First-principles data

* silver rhodium silicide AgRh₂Si [#123]: HSE06 calculated band gap 0.0 eV
* AlBN2 [P3m1], at 10 GPa: PBEsol calculated band gap 4.0 eV
* La-Y-Cu compound LaY₂Cu [#99]: BEEF-vdW calculated band gap 0.0 eV
* magnesium aluminum tin oxide MgAl₂SnO₆ [#146], (0001) biaxial strain, ε = +1.5%: HSE06 calculated band gap 4.9 eV